DFT results

According to TASK, V_O with 2 N substituting for 2 adjacent O, near the amorphous HfO2/amorphous In2O3 interface (distance from interface 1 into the amorphous HfO2: 1.0 Å) (remark: one site in one model; a metastable level in HSE06; involves a charge at which two N have bonded as N2 or its anion; a nearby site is lower; a lower state of another sort isn't counted; the defect moves or rebonds away from this site; includes a wider rearrangement of the stack; the same calculation in HSE06 missed its lab check) has a thermodynamic transition level ε(+4/+3) relative to the valence band maximum of amorphous In2O3 of 0.91 eV.